Simulation summary

We ran HSE06 hybrid DFT on Mg on Zr's site in ZrO2 (P42/nmc) (remark: this charge state isn't settled) and found that its distance from the Mg atom to its nearest neighbour, O (charge +2) is 1.92 Å and its displacement of the Mg atom from the lattice site (charge +2) is 0.57 Å.